With optB88-vdW//rev-vdW-DF2, we obtain for atomic Si adsorbed on Si-terminated tetragonal MoSi2(112) precovered with 16.9 Si per nm² (1.24 nm² cell) (remark: the same calculation in rev-vdW-DF2 missed its lab check on clean surfaces; the surface itself rearranges; the layer rearranges into a lower form than its reference) a formation energy (against SiH4(g) and H2(g)) of -0.04 eV and a change in adsorption energy from the clean surface (positive if weaker) of -0.02 eV.

Calculations on a Hf atom (in Br2HHfO; bonded to O and 2 Br, and to 3 O of the surface) of the adsorbed product of the step O-HfBr3* + H2O → O-HfBr2(OH)* + HBr (earlier: HfBr4 binds at O-H and loses Br as HBr) on hydroxylated monoclinic HfO2(-111), with 2.3 terminal OH and 2.3 bridging OH per nm² (coverage 0.76 per nm²) with HSE06 ΔSCF on r²SCAN+rVV10 geometries (remark: not checked against measurements; the product may have lower forms; less sure for a transition metal in a compound) yield a core-level Hf 4f7/2 binding-energy shift (relative to Hf bonded to 4 Br in gaseous HfBr4) of -2.07 eV.

Calculations on an O atom (bonded to 2 Ga and 1 Zn; 3.89 Å from the defect) at interstitial H (charge +1; as a hydroxyl; nearest metals Zn at 2.3 Å, Ga at 2.4 Å, Zn at 2.9 Å, Zn at 3.0 Å and In at 3.0 Å) in amorphous multicomponent oxide with In, Ga and Zn cations in a mole ratio of 2:1:1 with r2SCAN meta-GGA (remark: such values missed their lab check; a learned potential made the glass; the structure isn't a minimum in HSE06) yield a quadrupole coupling C_Q of ¹⁷O of 4.86 MHz and a field-gradient asymmetry η of 0.13.

With HSE06 hybrid DFT, we obtain for a Ti vacancy in a stack of monoclinic ZrO2(010) between TiN(001) electrodes with 5.5 more O per nm² (4.3 Å inside the electrode from interface 1, at a site bonded to 6 N, 9.2×10¹³ per cm²) (remark: one site in one model; only its sign was checked against measurements) a shift of the electron barrier (positive if the effective work function rises) of 0.02 eV.

With r²SCAN+rVV10, we obtain for w-GaN:B with B at 4.17% of cation sites ((0001) film at -3% biaxial strain, one quasi-random Ga46B2N48 cell) a mean Bader charge of Ga of 1.68 e, a mean Bader charge of B of 2.23 e and a mean Bader charge of N of -1.70 e.

Calculations on the initial uptake of tricarbonyl(trimethylenemethane)ruthenium after the inhibitor acetic acid (100 Pa; a layer with a one-molecule gap in each cell wherever it stays) on Ru(0001) (bare) vs. β-Si3N4(0001) (OH: 6.0 nm⁻², NH: 6.0 nm⁻²) (precursor at 10 Pa) with transition-state theory on optB88-vdW//r²SCAN+rVV10 (no better than guessing on published processes) (remark: r2SCAN+rVV10 missed its lab check on sticking probabilities; first steps on ideal surfaces, not a film's selectivity; the slab has a lower form; this approach missed its lab check on selectivity; uptake on Ru(0001) is rough; uptake on hydroxylated Si3N4 may be too low) yield a log10 of the uptake rate on Ru(0001) over that on hydroxylated Si3N4 (150 °C) of -12.6.

Calculations on the first intermediate (INT1) of the GeH(OH)2-SiH3 + OH⁻ reaction in water (Ge–Si bond cleavage, cluster model of SiGe) (3 further explicit waters, etchant at 1 mol/L, associative path; at this point: adduct) with ωB97M-V/SMD//B3LYP-D4 yield a Ge-Si Wiberg bond order (bond to the leaving group) of 0.93, an intrinsic atomic orbital charge on the central Ge of 0.99 e and an intrinsic atomic orbital charge on the leaving Si of 0.38 e.

Calculations on Sn_Ti in rock-salt TiC (Fm-3m, cubic) with GGA-PBEsol (remark: not checked against measurements) yield an isotropic principal value of the elastic dipole (positive if it expands the crystal) of 11.0 eV.

With GGA-PBEsol, we obtain for w-Al0.67Sc0.33N:Lu with Lu at 2.08% of cation sites (stress-free, one quasi-random Al31Sc16LuN48 cell, single domain) (remark: the same calculation in r2SCAN+rVV10 missed its lab check) a piezoelectric constant d33 of 32.4 pm/V, a piezoelectric constant d31 of -11.6 pm/V, a piezoelectric constant d15 of -2.5 pm/V and a piezoelectric constant d33,f of a clamped film (along c) of 15.25 pm/V.

Calculations on Ba_C in 3C-SiC (charge +4) with HSE06 hybrid DFT (remark: from a small supercell, whose images affect the defect strongly) yield a distance from Ba to Si (the 4 nearest Si) of 2.70 Å and a stretching force constant between Ba and Si (the 4 nearest Si) of 8.3 eV/Å².

With ωB97M-V//PBE0-D3(BJ), we obtain for gaseous [AgH]2 a ground-state spin multiplicity of 1.

With rev-vdW-DF2, we obtain for an adlayer of atomic I on Ru/Si-terminated CsCl-type RuSi(110) (0.97 nm² cell) (remark: not checked against measurements) a mean formation energy per adsorbate (7.2 per nm², against I2(g)) of -1.18 eV and a mean formation energy per adsorbate (8.2 per nm², against I2(g)) of -1.01 eV.

With HSE06 on r²SCAN geometries, we obtain for an In atom (bonded to 5 O; 3.99 Å from the defect) at an O vacancy (charge +2; the missing O was bonded to 3 In; nearest metals In at 2.2 Å, In at 2.9 Å, In at 3.0 Å, Zn at 3.1 Å and Ga at 3.6 Å) in amorphous multicomponent oxide with In, Ga and Zn cations in a mole ratio of 2:1:2 (remark: such values missed their lab check, which had only other elements; a learned potential made the glass) a quadrupole coupling C_Q of ¹¹⁵In of -355 MHz.

With HSE06 on r²SCAN geometries, we obtain for an O atom (bonded to 2 In and 1 Ga; 2.66 Å from the defect) at an O vacancy holding two H (charge 0; as two H on metals; the missing O was bonded to 2 In, 1 Ga and 1 Zn; nearest metals In at 1.6 Å, Ga at 1.8 Å, Zn at 2.7 Å, In at 3.3 Å and Ga at 3.8 Å) in amorphous multicomponent oxide with In, Ga and Zn cations in a mole ratio of 1:3:2 (remark: such values missed their lab check; a learned potential made the glass; the structure isn't a minimum in HSE06; includes a lasting rearrangement of the glass) a quadrupole coupling C_Q of ¹⁷O of 5.28 MHz.

With RPBE on r²SCAN+rVV10 geometries, we obtain for isolated lithium atom on a free-standing hexagonal BN monolayer with a divacancy (remark: not checked against measurements; leaving the opening costs more) a barrier to pass through the sheet from where it lands of 0.53 eV.

Calculations on La on Al's site in α-AlF3 (R-3c) with DD-RSH-CAM (remark: less sure for a partly filled d or f shell; the carriers may be the host's own; a charge may not be stable; the host's gap may be too wide) yield a transition level above valence band (+2/+1) of 3.36 eV and a transition level below conduction band (+2/+1) of 12.16 eV.

Calculations on gaseous Si2H3 (name: disilenyl radical) with ωB97X-D3(BJ) yield a Si-Si distance of 2.260 Å, a shortest Si-H bond length of 1.486 Å and a longest Si-H bond length of 1.521 Å.

With transition-state theory on rev-vdW-DF2, we obtain for an isolated Co adatom on clean β-Mo2N(001) (remark: the same calculation in r2SCAN+rVV10 missed its lab check on barriers) a rate per path of hopping in the easiest direction (25 °C) of 0.00058 s⁻¹, a rate per path of hopping in the easiest direction (100 °C) of 0.84 s⁻¹, a rate per path of hopping in the easiest direction (250 °C) of 3400 s⁻¹ and a rate per path of hopping in the easiest direction (400 °C) of 330000 s⁻¹.

Calculations on HfBr4/a-SiO2 with 4.1 surface Si-CH3 groups per nm² (coverage 0.69 per nm², intact) with r²SCAN+rVV10 (remark: one small patch, and a learned potential made the glass) yield a net Bader charge on the adsorbate of -0.04 e and a vacuum level shift on adsorption of 1.10 eV.

Calculations on AlCl2I* → AlClI* + Cl* on the Al-terminated Al3Ti(110) surface with optB88-vdW//rev-vdW-DF2 (remark: this method puts whole depositions too far uphill) yield a reaction energy (each species adsorbed separately) of 0.17 eV.

With HSE06 hybrid DFT, we obtain for Sb_N in hexagonal GaN (net spin 2 μB at charge +2 and 1 μB at charge +1) (remark: the spin is unsure; such values missed their lab check) an emission width at 0 K (electron capture at charge +2) of 0.37 eV.

With RPBE, we obtain for the interstitially N-doped Σ5 (310)[001] STGB in Al3Sc (AuCu3 type) (0.95 solute atoms per nm²) (remark: not checked against measurements) a segregation energy from the same sort of site in bulk Al3Sc (negative if bound) (most stable site) of -1.02 eV.

With r2SCAN meta-GGA, we obtain for an In atom (bonded to 6 O at 2.13 to 2.32 Å) in amorphous In-Ga oxide (In:Ga = 3:1) (defect-free, quenched sample 4) (remark: such values missed their lab check, which had only other elements; a learned potential made the glass; the sign means little, as η is near 1) a quadrupole coupling C_Q of ¹¹⁵In of 166 MHz and a field-gradient asymmetry η of 0.98.

With rev-vdW-DF2, we obtain for a single Sn_Ru defect on a site 2.3 Å under the stepped (10-15) surface of Ru a height of Sn above the clean surface's top atoms of -2.30 Å, a displacement of Sn from the lattice site of 0.04 Å, a distance from Sn to the nearest Ru of 2.66 Å, a Bader charge of Sn of 0.68 e and a largest displacement of a host atom of 0.17 Å.